We ran r2SCAN+rVV10 on MgF2(110) (P42/mnm) deposited on PbTiO3(100) (Pm-3m) and found that its interfacial work of separation is 0.83 J/m², its shortest interfacial contact distance is 2.00 Å and its interface dipole Δ is 0.72 eV.